Task: estimate the r2SCAN+rVV10 result for Na<sub>2</sub>MgSiSe<sub>4</sub> (#82).
Answer: mean electron mass 0.26 electron masses

Task: estimate the r2SCAN+rVV10 result for NiAs-type MgTe (P63/mmc).
Answer: mean electron mass 0.30 electron masses

Q: What does r2SCAN+rVV10 give for C<sub>5</sub>H<sub>5</sub>BBrF<sub>4</sub>N (#15)?
A: The mean electron mass is 3.60 electron masses.

Task: estimate the r2SCAN+rVV10 result for SrTeSe<sub>2</sub> (#6).
Answer: mean electron mass 0.55 electron masses

Task: estimate the r2SCAN result for 2-manganese tetraphosphide.
Answer: mean electron mass 1.10 electron masses

Q: What does r2SCAN+rVV10 give for TlAgIn<sub>2</sub>Cl<sub>8</sub> (#148)?
A: The mean electron mass is 0.82 electron masses.

Q: What does r2SCAN give for BiAuOSe (#4)?
A: The mean electron mass is 0.54 electron masses.

Q: What does r2SCAN give for Rb<sub>2</sub>Pb(SeO<sub>3</sub>)<sub>2</sub> (#166)?
A: The mean electron mass is 0.47 electron masses.